Computed values

Crystal & Case & Theory & Remark & Result \\
\hline
aqueous-phase reaction of OH⁻ with Si(SiH$_{3}$)F$_{2}$-SiH$_{3}$ (Si cluster model) that breaks the Si-Si bond & microsolvated with 1 extra explicit H₂O, c(etchant) = 1 mol L⁻¹, associative mechanism, an alternative to the lowest path found & ωB97M-V/C-PCM//B3LYP-D4 & this method missed its lab check; rough, as a constrained structure stands in for a saddle; with so few waters the barrier may be far off & ΔG‡ at 25 °C (maximum rise in G from the reactants or any prior minimum) 36.7 kJ mol⁻¹ \\
neutral Si–N hydrolysis of Si(NH$_{2}$)$_{3}$-NH$_{2}$ (Si3N4 cluster model) in water & 1 further explicit water, in pure water, an alternative to the lowest path found, associative path & ωB97M-V/SMD//B3LYP-D4 & this method missed its lab check; ωB97M-V's Si-N barriers are far below those from measured etch rates & ΔG‡ at 25 °C (maximum rise in G from the reactants or any prior minimum) 92.0 kJ mol⁻¹ \\
Ge–O bond breaking by H$_{3}$PO$_{4}$(aq) in the oxide of SiGe modeled as a Ge(OH)$_{3}$-OSiH$_{3}$ cluster & without additional explicit water molecules, etchant 1 mol L⁻¹, associative route & r2SCAN-D4/SMD//B3LYP-D4 & this method missed its lab check & ΔG‡ at 25 °C (maximum rise in G from the reactants or any prior minimum) 35.8 kJ mol⁻¹; log10 of the per-bond transition state theory rate in s⁻¹ at 25 °C in 1 M etchant 6.5 \\
cleavage of Ge–O in Ge(GeH$_{3}$)$_{3}$–OGeH$_{3}$ by HF$_{2}$⁻ (aq.), native Ge oxide cluster model & 1 M etchant, 3 more waters treated explicitly, associative channel & LC-ωPBE-D3(BJ)/SMD//B3LYP-D4 & this method missed its lab check & ΔG‡ at 25 °C (maximum rise in G from the reactants or any prior minimum) 64.1 kJ mol⁻¹; log10 of the per-bond transition state theory rate in s⁻¹ at 25 °C in 1 M etchant 1.6 \\
the aqueous cleavage of the Si-O bond of SiF3-OHf(OH)3 (a cluster model of a silicate of Hf) by OH⁻ & 3 further explicit waters, etchant at 1 mol/L, an alternative to the lowest path found, associative path & LC-ωPBE-D3(BJ)/SMD//B3LYP-D4 & this method missed its lab check; the metal has fewer neighbors than in many solids, so may react far more easily than its film; the metal may hold too few waters; forms with a further bridge, which can be much lower, were left out & ΔG‡ at 25 °C (maximum rise in G from the reactants or any prior minimum) 64.6 kJ mol⁻¹ \\
aqueous MoO$_{2}$(OH)-OMoO$_{2}$OH + HF + H$_{3}$O⁺ reaction (Mo–O cleavage, MoO$_{3}$ cluster model) & 3 additional explicit water molecules, 1 M pre-associated etchant, alternative to the lowest pathway found, incoming group binds to the metal first & r2SCAN-D4/SMD//B3LYP-D4 & this method missed its lab check; the metal has fewer neighbors than in many solids, so may react far more easily than its film; the metal may hold too few waters; ωB97M-V's barriers on metals are below measured ones; forms with a further bridge, which can be much lower, were left out & ΔG‡ at 25 °C (maximum rise in G from the reactants or any prior minimum) 37.5 kJ mol⁻¹ \\
the aqueous cleavage of the Ge-H bond of Ge(GeH3)3-H (a cluster model of germanium) by water (helped by H3PO4) & 3 further explicit waters, etchant at 1 mol/L, direct path with no adduct & ωB97M-V/SMD//B3LYP-D4 & this method missed its lab check; ωB97M-V's barriers for Ge and SiGe are far above those from measured etch rates & ΔG‡ at 25 °C (maximum rise in G from the reactants or any prior minimum) 156.7 kJ mol⁻¹; log10 of the per-bond transition state theory rate in s⁻¹ at 25 °C in 1 M etchant -14.7; common logarithm of the per-bond second-order rate constant k$_{2}$ in L mol⁻¹ s⁻¹ (Eyring theory, 25 °C, infinite dilution) -14.7 \\
aqueous-phase peracetic acid oxidation of the Si-Ge bond in a SiF$_{3}$-Ge(SiH$_{3}$)$_{3}$ cluster representing SiGe & 3 additional explicit water molecules, 1 M etchant, stepwise oxidation, alternative to the lowest pathway found & ωB97M-V/SMD//B3LYP-D4 & this method missed its lab check; ωB97M-V's barriers for Ge and SiGe are far above those from measured etch rates & ΔG‡ at 25 °C (maximum rise in G from the reactants or any prior minimum) 47.2 kJ mol⁻¹ \\
splitting of the Si–Si bond of the Si model cluster SiH$_{3}$-SiH$_{3}$ on reaction with the OH⁻ anion under aqueous conditions & without additional explicit water molecules, etchant 1 mol L⁻¹, associative route & ωB97M-V/C-PCM//B3LYP-D4 & this method missed its lab check; the vibrations don't confirm a saddle; with so few waters the barrier may be far off & ΔG‡ at 25 °C (maximum rise in G from the reactants or any prior minimum) 18.6 kJ mol⁻¹; log10 of the per-bond transition state theory rate in s⁻¹ at 25 °C in 1 M etchant 9.5 \\
splitting of the BF$_{2}$-OSi(OH)$_{3}$ cluster (borosilicate glass model) at its B-O linkage by F⁻ in aqueous medium & 1 M etchant, 3 more waters treated explicitly, associative channel & r2SCAN-D4/SMD//B3LYP-D4 & this method missed its lab check; the vibrations don't confirm a saddle & activation free energy at 25 °C (largest rise from the reactants or any earlier minimum, on or off the pathway) 91.1 kJ mol⁻¹; log10 of the per-bond transition state theory rate in s⁻¹ at 25 °C in 1 M etchant -3.2 \\
water attack on cluster-modeled SiO$_{2}$ (Si(OSiH$_{3}$)F$_{2}$-OSiH$_{3}$) with Si-O bond rupture in aqueous solution & microsolvated by 4 additional waters, in pure water, associative channel, not the lowest located & ωB97M-V/SMD//B3LYP-D4 & this method missed its lab check & ΔG‡ at 25 °C (maximum rise in G from the reactants or any prior minimum) 52.0 kJ mol⁻¹ \\
Si-H oxidation in Si(SiH$_{3}$)(OH)$_{2}$-H by H$_{2}$O$_{2}$ with F⁻ in water (Si cluster model) & 3 explicit H2O added, c(etchant) = 1 mol/L, etchant parts already associated, alternative path other than the lowest, multistep oxidation & LC-ωPBE-D3(BJ)/SMD//B3LYP-D4 & this method missed its lab check & ΔG‡ at 25 °C (maximum rise in G from the reactants or any prior minimum) 132.0 kJ mol⁻¹ \\
F⁻-induced Si–N bond scission in Si(OH)$_{3}$-NHSiH$_{3}$ (a cluster representing silicon nitride) in water & 1 M etchant, 2 more waters treated explicitly, associative channel & PBE0-D3(BJ)/SMD//B3LYP-D4 & this method missed its lab check; ωB97M-V's Si-N barriers are far below those from measured etch rates & ΔG‡ at 25 °C (maximum rise in G from the reactants or any prior minimum) 54.0 kJ mol⁻¹; log10 of the per-bond transition state theory rate in s⁻¹ at 25 °C in 1 M etchant 3.3 \\
Si-O bond-breaking step in the wet etch of SiF$_{3}$-OGa(OH)$_{2}$(H$_{2}$O) (cluster model of Ga silicate) by aqueous F⁻ & plus 3 explicit H2O, etchant conc. 1 M, proceeding associatively on a path other than the lowest found & ωB97M-V/C-PCM//B3LYP-D4 & this method missed its lab check; the metal has fewer neighbors than in many solids, so may react far more easily than its film; the metal may hold too few waters; forms with a further bridge, which can be much lower, were left out & ΔG‡ at 25 °C (maximum rise in G from the reactants or any prior minimum) 43.0 kJ mol⁻¹ \\
the aqueous cleavage of the Ga-O bond of Ga(OH)2(H2O)-OSn(OH)3 (a cluster model of an oxide of In, Ga, Zn or Sn, such as IGZO or ITO) by oxalic acid & 3 further explicit waters, etchant at 1 mol/L, a path on which the metal first binds the new group & PBE0-D3(BJ)/SMD//B3LYP-D4 & this method missed its lab check; the metal has fewer neighbors than in many solids, so may react far more easily than its film; the metal may hold too few waters; ωB97M-V's barriers on metals are below measured ones; forms with a further bridge, which can be much lower, were left out & ΔG‡ at 25 °C (maximum rise in G from the reactants or any prior minimum) 46.8 kJ mol⁻¹; log10 of the per-bond transition state theory rate in s⁻¹ at 25 °C in 1 M etchant 4.6 \\
the aqueous cleavage of the Ti-O bond of Ti(OH)2F-OTi(OH)3 (a cluster model of TiO2) by H2O2 (keeping its O-O bond) & 3 further explicit waters, etchant at 1 mol/L, an alternative to the lowest path found, a path on which the metal first binds the new group & LC-ωPBE-D3(BJ)/SMD//B3LYP-D4 & this method missed its lab check; the metal has fewer neighbors than in many solids, so may react far more easily than its film; the metal may hold too few waters; ωB97M-V's barriers on metals are below measured ones; forms with a further bridge, which can be much lower, were left out & ΔG‡ at 25 °C (maximum rise in G from the reactants or any prior minimum) 46.9 kJ mol⁻¹ \\
reaction in which H$_{3}$PO$_{4}$ cleaves the Zr–N bond of Zr(OH)$_{3}$-NH$_{2}$, a model fragment of an oxidised zirconium nitride surface, in an aqueous medium & microsolvated by 3 additional H2O, etchant at 1 M, associative route (new group binds the metal first), not the lowest identified & r2SCAN-D4/SMD//B3LYP-D4 & this method missed its lab check; the metal has fewer neighbors than in many solids, so may react far more easily than its film; the metal may hold too few waters; ωB97M-V's barriers on metals are below measured ones & ΔG‡ at 25 °C (maximum rise in G from the reactants or any prior minimum) 56.5 kJ mol⁻¹ \\
F⁻-induced Si–O bond scission in the SiO$_{2}$ model cluster SiF$_{3}$-OSiH$_{3}$ in water & without additional explicit water molecules, etchant 1 mol L⁻¹, associative route & ωB97M-V/SMD//B3LYP-D4 & this method missed its lab check; rough, as its top isn't a saddle; with so few waters the barrier may be far off & ΔG‡ at 25 °C (maximum rise in G from the reactants or any prior minimum) 147.7 kJ mol⁻¹; log10 of the per-bond transition state theory rate in s⁻¹ at 25 °C in 1 M etchant -13.1; common logarithm of the per-bond second-order rate constant k$_{2}$ in L mol⁻¹ s⁻¹ (Eyring theory, 25 °C, infinite dilution) 7.0 \\
aqueous-phase reaction of two molecules of HF with the low-k SiCOH model cluster Si(OSiH$_{3}$)(OH)$_{2}$–CH$_{3}$ that breaks the Si–C bond & associative alternative to the most favorable pathway found, 1 M etchant as a preformed complex, 3 added explicit waters & ωB97M-V/C-PCM//B3LYP-D4 & this method missed its lab check & ΔG‡ at 25 °C (maximum rise in G from the reactants or any prior minimum) 180.2 kJ mol⁻¹ \\
the aqueous cleavage of the Ta-O bond of TaO(OH)2-OTaO(OH)2 (a cluster model of Ta2O5) by HF2⁻ with NH4⁺ & 3 further explicit waters, etchant at 1 mol/L, its parts already together, an alternative to the lowest path found, a path on which the metal first binds the new group & LC-ωPBE-D3(BJ)/SMD//B3LYP-D4 & this method missed its lab check; the vibrations don't confirm a saddle; the metal has fewer neighbors than in many solids, so may react far more easily than its film; the metal may hold too few waters; ωB97M-V's barriers on metals are below measured ones; forms with a further bridge, which can be much lower, were left out & ΔG‡ at 25 °C (maximum rise in G from the reactants or any prior minimum) 73.3 kJ mol⁻¹ \\
aqueous Si–N cleavage of the Si(NHSiH$_{3}$)$_{2}$(NH$_{2}$)-NH$_{2}$ cluster model of SiN_x with water as the reactant and NH$_{3}$ as the promoter & 1 M etchant, 3 more waters treated explicitly, associative channel & ωB97M-V/SMD//B3LYP-D4 & this method missed its lab check; ωB97M-V's Si-N barriers are far below those from measured etch rates & ΔG‡ at 25 °C (maximum rise in G from the reactants or any prior minimum) 72.3 kJ mol⁻¹; log10 of the per-bond transition state theory rate in s⁻¹ at 25 °C in 1 M etchant 0.1; common logarithm of the per-bond second-order rate constant k$_{2}$ in L mol⁻¹ s⁻¹ (Eyring theory, 25 °C, infinite dilution) 0.1 \\
H3O⁺-assisted cleavage of the Si–N bond of Si(NH2)3-NHSi(OH)3 (a Si3N4 model cluster) by HF in water & 3 extra explicit H2O, [preassociated etchant] = 1 M, associative mechanism & PBE0-D3(BJ)/SMD//B3LYP-D4 & this method missed its lab check; probably overstates the barrier, as another protonated group would leave first; ωB97M-V's Si-N barriers are far below those from measured etch rates & ΔG‡ at 25 °C (maximum rise in G from the reactants or any prior minimum) 51.9 kJ mol⁻¹; log10 of the per-bond transition state theory rate in s⁻¹ at 25 °C with 1 M preformed etchant complex 3.7 \\
aqueous oxidation of the Si-H bond of Si-H at a corner of a ten-atom cage cut from silicon and capped with H, as on a (111) face (a cluster model of silicon) by H2O2 & etchant conc. 1 M, 3 added explicit waters, alternate to the lowest path located, single-step oxidation mechanism & LC-ωPBE-D3(BJ)/SMD//B3LYP-D4 & this method missed its lab check & ΔG‡ at 25 °C (maximum rise in G from the reactants or any prior minimum) 169.8 kJ mol⁻¹ \\
Si-Cl cleavage reaction between the HF$_{2}$⁻ anion and halogen-etched silicon in aqueous media (cluster model: Si(SiH$_{3}$)$_{3}$-Cl) & 1 M etchant, 3 more waters treated explicitly, associative channel & ωB97M-V/SMD//B3LYP-D4 & this method missed its lab check & ΔG‡ at 25 °C (maximum rise in G from the reactants or any prior minimum) 18.1 kJ mol⁻¹; log10 of the per-bond transition state theory rate in s⁻¹ at 25 °C in 1 M etchant 9.6; common logarithm of the per-bond second-order rate constant k$_{2}$ in L mol⁻¹ s⁻¹ (Eyring theory, 25 °C, infinite dilution) 9.6 \\
the aqueous cleavage of the Si-Si bond of SiHF-Si on an edge of a ten-atom cage cut from silicon and capped with H, as on a (100) face (a cluster model of silicon) by HF with H3O⁺ & 3 further explicit waters, etchant at 1 mol/L, its parts already together, an alternative to the lowest path found, associative path & ωB97M-V/SMD//B3LYP-D4 & this method missed its lab check; the vibrations don't confirm a saddle & ΔG‡ at 25 °C (maximum rise in G from the reactants or any prior minimum) 107.9 kJ mol⁻¹ \\
the aqueous cleavage of the Ge-Ge bond of GeH(OH)2-GeH3 (a cluster model of germanium) by OH⁻ with N(CH3)4⁺ & 3 further explicit waters, etchant at 1 mol/L, its parts already together, associative path & PBE0-D3(BJ)/SMD//B3LYP-D4 & this method missed its lab check; ωB97M-V's barriers for Ge and SiGe are far above those from measured etch rates & ΔG‡ at 25 °C (maximum rise in G from the reactants or any prior minimum) 63.1 kJ mol⁻¹; log10 of the per-bond transition state theory rate in s⁻¹ at 25 °C with 1 M preformed etchant complex 1.7 \\
cleavage of the Si-C bond in Si(OH)$_{3}$-CH$_{2}$F by aqueous OH⁻, a cluster model for as-deposited and plasma-treated low-k dielectrics & 1 M etchant, 3 more waters treated explicitly, associative channel & r2SCAN-D4/SMD//B3LYP-D4 & this method missed its lab check & ΔG‡ at 25 °C (maximum rise in G from the reactants or any prior minimum) 106.4 kJ mol⁻¹; log10 of the per-bond transition state theory rate in s⁻¹ at 25 °C in 1 M etchant -5.8 \\
Si-H bond of Si(SiH$_{3}$)$_{2}$(OH)-H, a model cluster for silicon, oxidized by aqueous peroxyacetic acid in the presence of HF & microsolvated with 3 more H2O, 1 mol/L etchant, pre-formed etchant complex, alternative route, oxidation in a single step & PBE0-D3(BJ)/SMD//B3LYP-D4 & this method missed its lab check & ΔG‡ at 25 °C (maximum rise in G from the reactants or any prior minimum) 98.7 kJ mol⁻¹ \\
the aqueous cleavage of the Al-As bond of AlCl2(H2O)-AsH2 (a cluster model of AlAs) by HBr & 3 further explicit waters, etchant at 1 mol/L, its parts already together, direct path with no adduct & ωB97M-V/C-PCM//B3LYP-D4 & this method missed its lab check; another path, with a much lower barrier, may be taken instead; the metal has fewer neighbors than in many solids, so may react far more easily than its film; the metal may hold too few waters; ωB97M-V's barriers on metals are below measured ones & ΔG‡ at 25 °C (maximum rise in G from the reactants or any prior minimum) 36.5 kJ mol⁻¹; log10 of the per-bond transition state theory rate in s⁻¹ at 25 °C with 1 M preformed etchant complex 6.4 \\
In–N bond cleavage in In(NH$_{2}$)$_{2}$(NH$_{3}$)-NHIn(NH$_{2}$)$_{2}$(NH$_{3}$) (a cluster model of InN) by HCl in aqueous solution & 3 more waters included explicitly, 1 mol dm⁻³ etchant with its components already associated, metal first takes up the new ligand & LC-ωPBE-D3(BJ)/SMD//B3LYP-D4 & this method missed its lab check; the metal has fewer neighbors than in many solids, so may react far more easily than its film; the metal may hold too few waters; ωB97M-V's barriers on metals are below measured ones; forms with a further bridge, which can be much lower, were left out & ΔG‡ at 25 °C (maximum rise in G from the reactants or any prior minimum) 70.8 kJ mol⁻¹; log10 of the per-bond transition state theory rate in s⁻¹ at 25 °C with 1 M preformed etchant complex 0.4 \\
acid hydrolysis of the Ge–N bond by aqueous H$_{3}$O⁺ in the GeF$_{3}$-NHGe(OH)$_{3}$ cluster model of an oxidized germanium nitride surface & 1 M etchant, 3 more waters treated explicitly, associative channel & ωB97M-V/SMD//B3LYP-D4 & this method missed its lab check; probably too high, as the hydronium must stay beside the bond & activation free energy at 25 °C (largest rise from the reactants or any earlier minimum, on or off the pathway) 54.9 kJ mol⁻¹; log10 of the per-bond transition state theory rate in s⁻¹ at 25 °C in 1 M etchant 3.2 \\
aqueous Si(SiH$_{3}$)$_{3}$–F + H$_{3}$O⁺ acid hydrolysis reaction (Si–F cleavage, cluster model of Si following a halogen etch) & 1 M etchant, 4 more waters treated explicitly, associative channel & ωB97M-V/SMD//B3LYP-D4 & this method missed its lab check; rough, as its top isn't a saddle; probably too high, as the hydronium must stay beside the bond & ΔG‡ at 25 °C (maximum rise in G from the reactants or any prior minimum) 69.4 kJ mol⁻¹; log10 of the per-bond transition state theory rate in s⁻¹ at 25 °C in 1 M etchant 0.6; common logarithm of the per-bond second-order rate constant k$_{2}$ in L mol⁻¹ s⁻¹ (Eyring theory, 25 °C, infinite dilution) 0.6 \\